HSE06 gives In₃Pd₂ in P-3m1, trigonal (+2.4% strain applied along the [0001] axis) a lowest optical phonon at the zone centre (negative if imaginary) of 88.96 cm⁻¹.
r²SCAN gives CrTiC₂ in R3m, rhombohedral (lattice parameters set to TiMoC₂ values) a lowest optical phonon at the zone centre (negative if imaginary) of 204.5 cm⁻¹.
HSE06+D3 predicts that CH₄ in I-43m, cubic (at 1 gigapascals) (remark: doubtful: the pseudopotential, basis or grid may have caused an error) has a lowest optical phonon at the zone centre (negative if imaginary) of 200.1 cm⁻¹.
r²SCAN gives Al₂Cd₂ZnTe₆ in P1, triclinic a lowest optical phonon at the zone centre (negative if imaginary) of 37.57 cm⁻¹, a mean electronic relative permittivity of 7.014 and a long-wavelength refractive index (mean over directions) of 2.648.
PBEsol gives Hg₄ZnCdSe₄Te₂ in Cm, monoclinic (at 4 gigapascals) a lowest optical phonon at the zone centre (negative if imaginary) of 12.44 cm⁻¹.
r²SCAN gives Hg2STe in P-4m2 (+3% biaxial strain in the (001) plane) a lowest optical phonon at the zone centre (negative if imaginary) of 16.79 cm⁻¹.
r²SCAN gives Ti₆O in P-31m, trigonal (-1% equibiaxial strain in (11-20)) a lowest optical phonon at the zone centre (negative if imaginary) of 155.5 cm⁻¹.
PET-OMat-S (machine-learned potential) gives BiCu₂In in Pm, monoclinic (at 8 gigapascals) a lowest optical phonon at the zone centre (negative if imaginary) of 80.04 cm⁻¹.